formula  symmetry  theory  result
C30H44S4  #2  r2SCAN+rVV10  electron density of states mass 9.8 m_e; effective density of conduction states at 300 K 7.7e+20 per cm³; distance to the next conduction band 0.74 eV; hole mass 5.1 m_e; hole density of states mass 7.3 m_e; effective density of valence states at 300 K 5e+20 per cm³
Zr2PdGe2  #12  r²SCAN  resistivity times mean free path along worst axis 26.9 ×10⁻¹⁶ Ω m²
C17H9Cl2NO3Pb  #2  r2SCAN+rVV10  electrons per atom (filled shells, N 2p) 3.5; band centre from the valence band top (filled shells, N 2p) -4.50 eV; electrons per atom (filled shells, H 1s) 0.7; band centre from the valence band top (filled shells, H 1s) -5.93 eV; electrons per atom (filled shells, Pb 6s) 1.9; band centre from the valence band top (filled shells, Pb 6s) -5.64 eV
C8HCsN4O2  #2  r2SCAN+rVV10  hole mass (along a) 1.2 m_e; hole mass (at 11° from b) 13 m_e; hole mass (normal to the ab plane) 31 m_e
K2BaPuBr8  #10  r2SCAN+U  magnetisation 0.096 T
VSI  #11  r2SCAN+rVV10  states at the Fermi level 0.27 per eV per atom
Hg7InS6Cl5  P-1  r2SCAN+rVV10  band centre from the valence band top (filled shells, S 3p) -2.43 eV; electrons per atom (filled shells, Cl 3p) 5.6; band centre from the valence band top (filled shells, Cl 3p) -2.05 eV
Y2Ni2Au  #65  r²SCAN  unscreened plasma energy of free electrons 4.57 eV; least unscreened plasma energy over polarisations 4.45 eV; lowest plasmon 12.50 eV; plasmonic quality −ε1/ε2 at 633 nm 0.27; sunlight absorbed by an opaque piece 40 %; daylight through a 10 nm film 28 %
Sr2Rh4CuSb3  #115  r²SCAN  shear modulus 31.2 GPa; Young's modulus 85.5 GPa; Poisson ratio 0.37; density 8.07 g/cm³; hydrostatic bulk modulus 106 GPa; universal anisotropy index 0.66
NiVSe3  Ama2  r2SCAN+rVV10  quadrupole coupling size (V) 1.47 MHz; highest NQR line (V) 0.299 MHz
BaCaSn  P63mc  r²SCAN  calculated least direct gap 0.59 eV; calculated band gap with spin-orbit coupling 0.11 eV
Ti3Cu4Ge4  Immm  r²SCAN  plasma frequency 2.66 eV; rms Fermi velocity 3.27 ×10⁵ m/s; resistivity times mean free path 25.5 ×10⁻¹⁶ Ω m²; lowest plasma frequency 2.34 eV; highest plasma frequency 3.05 eV; resistivity times mean free path along best axis 19.9 ×10⁻¹⁶ Ω m²